Simulation summary

According to HSE, BaNi4O8 (R-3m, rhombohedral) has a calculated least direct gap of 1.68 eV, a density of 4.73 g/cm³ and an energy above competing phases of 105 meV/atom.